When RhAl (CsCl prototype), Σ5 (310)[001] symmetric tilt GB, Mo on Rh site (solute at the Rh site with the most free volume, 1 atom per 0.84 nm²) is calculated with r²SCAN (remark: not checked against measurements), the energy change on moving the solute from a substitutional site in bulk RhAl to the segregation site is -0.56 eV.